First-principles data

HSE06 on r²SCAN geometries predicts that an O atom (bonded to 1 Ga and 2 Zn; 3.72 Å from the defect) at interstitial H (charge -1; as a hydroxyl; nearest metals Zn at 2.4 Å, Zn at 2.6 Å, Zn at 2.6 Å, Ga at 2.7 Å and In at 2.7 Å) in amorphous In-Ga-Zn-O (In:Ga:Zn = 1:1:4) (remark: such values missed their lab check; a learned potential made the glass; the structure isn't a minimum in HSE06; it may ionize in a larger cell; metals trap two of the electrons, and in HSE06 such forms are almost never as stable as charge +1) has a quadrupole coupling C_Q of ¹⁷O of 4.42 MHz.